Within HSE06 on r2SCAN+rVV10 geometries, a parallel bilayer of WSi2N4 in AbBcBbA BcCaCcB stacking (under a vertical pressure of 8 GPa, sites lettered from the bottom, anions in capitals) (remark: not checked against measurements) is found to have a valence band maximum at the Γ point with respect to the top-surface vacuum level of -5.009 eV, a contribution of layer 1 from the bottom to the valence band maximum of 97 %, a contribution of layer 2 from the bottom to the valence band maximum of 3 %, a K-point conduction-band minimum (CBM) measured from the upper-surface vacuum level of -2.755 eV, a fraction of the CBM probability density in layer 1 from the bottom of 0.00 % and a fraction of the CBM probability density in layer 2 from the bottom of 100 %.

Within optB86b-vdW, a parallel bilayer of H-WTe2 on ZrS2 in AbC BcB stacking (sites labeled bottom to top, uppercase for anions and lowercase for cations, strained to the same lattice parameter) (remark: not checked against measurements; rough, as the gap is nearly or fully closed) is found to have an E_VBM − E_vac (top side) of -4.934 eV and a CBM energy referenced to the top-surface vacuum level of -5.002 eV.

Within LDA, Se-Ga-Ga-S-S-Ga-Ga-Se (bottom to top) Ga₂SSe bilayer of GaSe-type layers in AbbA BccB stacking (stacking sequence read from the bottom up, capital letters denote anions) (remark: not checked against measurements) is found to have an E_VBM − E_vac (top side) of -5.735 eV and a CBM energy referenced to the top-surface vacuum level of -3.976 eV.

an α-In₂Se₃-type Al₂Se₃ monolayer (polar start, lower cation fourfold and upper cation sixfold coordinated, relaxed) was studied in r2SCAN+rVV10 (remark: not checked against measurements), where its VBM with respect to the top-side vacuum level (at 0.22 of the way from Γ to M) equals -6.856 eV and its CBM at M vs. vacuum (top surface) equals -4.840 eV.

Within optB86b-vdW, a 6-layer stack of MoS₂ in AbA CaC AbA CaC AbA BcB stacking (stacking sequence read from the bottom up, capital letters denote anions) (remark: not checked against measurements) is found to have an E_VBM − E_vac (top side) of -5.567 eV and a CBM energy referenced to the top-surface vacuum level of -4.612 eV.

Within LDA, SnS-type Si₂SSe monolayer, SiS side up and SiSe side down (structural relaxation initialized in a polar state) (remark: not checked against measurements; another form is lower than the polar one) is found to have an E_VBM − E_vac (top side) of -4.290 eV and a CBM energy referenced to the top-surface vacuum level of -3.928 eV.

Within optB86b-vdW, a bilayer of GaSe-type GaInS2 (S-In-Ga-S from the bottom) on SnSe2 in AbC AbbA stacking (sites lettered from the bottom, anions in capitals, strained to a common lattice) (remark: not checked against measurements) is found to have an E_VBM − E_vac (top side) of -5.698 eV and a CBM energy referenced to the top-surface vacuum level of -5.047 eV.

Within optB86b-vdW, a van der Waals heterostructure of monolayer SnSe₂ on polar monolayer Al₂Se₃ (α-In₂Se₃ structure) (1×1 on 1×1, polar layer lattice-matched by strain and polarized toward SnSe₂, contact on its tetrahedral side) (remark: not checked against measurements; rough, as the gap is nearly or fully closed) is found to have an E_VBM − E_vac (top side) of -5.383 eV and a CBM energy referenced to the top-surface vacuum level of -5.380 eV.

Within LDA, a parallel bilayer of CdI2-type ZnBr2 on GaSe in AbbA CaB stacking (sites labeled bottom to top, uppercase for anions and lowercase for cations, strained to the same lattice parameter) (remark: not checked against measurements) is found to have an E_VBM − E_vac (top side) of -5.863 eV and a CBM energy referenced to the top-surface vacuum level of -3.830 eV.

Within optB86b-vdW, a bilayer of α-In2Se3-type Al2Te3 (fourfold side down) in AbBcA BaAcB stacking (stacking sequence read from the bottom up, capital letters denote anions) (remark: not checked against measurements; rough, as the gap is nearly or fully closed) is found to have an E_VBM − E_vac (top side) of -5.670 eV and a CBM energy referenced to the top-surface vacuum level of -5.635 eV.

a H-phase WTe₂ monolayer supported on a polar α-In₂Se₃-like Ga₂S₃ monolayer (1×1 on 1×1 cells, the polar layer strained to fit, the polar layer's dipole away from H-WTe2, which lies on its sixfold side) was studied in rev-vdW-DF2 with spin-orbit coupling (remark: not checked against measurements; rough, as the gap is nearly or fully closed), where its VBM energy at K with the top-side vacuum level set to zero equals -4.673 eV, its contribution of layer 1 from the bottom to the valence band maximum equals 4 %, its contribution of layer 2 from the bottom to the valence band maximum equals 96 %, its CBM at M vs. vacuum (top surface) equals -4.672 eV, its fraction of the CBM probability density in layer 1 from the bottom equals 93 % and its fraction of the CBM probability density in layer 2 from the bottom equals 7 %.

Within r²SCAN, an α-In₂Se₃-type In₂Te₃ monolayer (polar start, lower cation fourfold and upper cation sixfold coordinated, relaxed) (remark: not checked against measurements) is found to have an E_VBM − E_vac (top side) of -5.813 eV and a CBM energy referenced to the top-surface vacuum level of -4.810 eV.

a 4-layer stack of GaSe in AbbA CaaC BccB CbbC stacking (stacking sequence read from the bottom up, capital letters denote anions) was studied in HSE06 on r2SCAN+rVV10 geometries (remark: not checked against measurements), where its VBM with respect to the top-side vacuum level (at 0.08 of the way from Γ to M) equals -5.717 eV, its contribution of layer 1 from the bottom to the valence band maximum equals 15 %, its contribution of layer 2 from the bottom to the valence band maximum equals 38 %, its contribution of layer 3 from the bottom to the valence band maximum equals 34 %, its contribution of layer 4 from the bottom to the valence band maximum equals 12 % and its conduction band minimum at Γ relative to the top vacuum level equals -3.591 eV.

a bilayer of GaSe-type Ga2SeTe (Te-Ga-Ga-Se from the bottom) on SnSe2 in AbC AbbA stacking (sites lettered from the bottom, anions in capitals, strained to a common lattice) was studied in HSE06 on r2SCAN+rVV10 geometries (remark: not checked against measurements), where its valence band maximum at the Γ point with respect to the top-surface vacuum level equals -5.703 eV, its contribution of layer 1 from the bottom to the valence band maximum equals 0.00 %, its contribution of layer 2 from the bottom to the valence band maximum equals 100 %, its CBM at M vs. vacuum (top surface) equals -5.331 eV, its fraction of the CBM probability density in layer 1 from the bottom equals 96 % and its fraction of the CBM probability density in layer 2 from the bottom equals 4 %.